DFT results

V_Si near the SiO2/Si0.25Ge0.75(001) interface (Si0.25Ge0.75 strain-relaxed), z = 2.4 Å into Si0.25Ge0.75, with z = 0 at interface 1, site surrounded by 2 Ge and 2 Si nearest neighbours; DFT (r2SCAN) (remark: one site in one model; includes a wider rearrangement of the stack; not converged with the cell's size; the same calculation in HSE06 missed its lab check); E_t − E_v (-1/-2), Si0.25Ge0.75: 0.33 eV